InGaZnO4 in the amorphous phase, O atom (of a hydroxyl; neighbours Ga at 1.96 Å (which has 5 O), Zn at 2.07 Å (5 O), In at 2.55 Å (5 O); H at 1.000 Å; 1.0 Å from the defect) at interstitial H (charge -1; as a hydroxyl; nearest metals Ga at 2.6 Å, Zn at 2.6 Å, Zn at 2.8 Å, In at 2.9 Å and In at 3.1 Å); DFT-r2SCAN (remark: not checked against measurements; a learned potential made the glass; metals trap two of the electrons, and in HSE06 such forms are almost never as stable as charge +1; without the cell's charged background, about 0.2 eV higher per unit of positive charge; with the core hole its sign may differ); O 1s binding energy shift without final-state effects, relative to the O average in the defect-free film: 0.06 eV; change in the atom's initial-state O 1s binding energy on introducing the defect: -0.23 eV